Within TPSS, Ba2SnSbO6 in Fm-3m (remark: doubtful: it includes the strain energy of another functional's geometry) is found to have a formation enthalpy of -2.23 eV/atom.